First-principles data

Zr4Co2In4Sn (P2/m); DFT-r2SCAN; density: 7.88 g/cm³; energy above competing phases: 22 meV/atom; cohesive energy: 4.49 eV/atom; states at Fermi level: 0.30 per eV per atom
La₂Pd₂Al (Immm); DFT-r2SCAN; density: 7.39 g/cm³; energy above competing phases: 21 meV/atom; cohesive energy: 4.75 eV/atom; states at Fermi level: 0.70 per eV per atom
CaVO2 (Fd-3m); r2SCAN+U; density: 4.40 g/cm³; energy above competing phases: 30 meV/atom
ordered Sc₀.₅Al₀.₅N (Pna2₁); DFT-r2SCAN; density: 3.42 g/cm³; energy above competing phases: 177 meV/atom; cohesive energy: 6.03 eV/atom
SrCaMn(PO₄)₂ (P1̄); r2SCAN+U; density: 3.69 g/cm³; energy above competing phases: 16 meV/atom
ZrWRe (Imma); DFT-r2SCAN; density: 14.23 g/cm³; energy above competing phases: 2 meV/atom; cohesive energy: 7.36 eV/atom; states at Fermi level: 0.56 per eV per atom
manganese(II) tellurite (Pnma); r2SCAN+U; density: 5.83 g/cm³; energy above competing phases: 38 meV/atom
TbHI2 (R3m); DFT-r2SCAN; density: 6.13 g/cm³; energy above competing phases: -41 meV/atom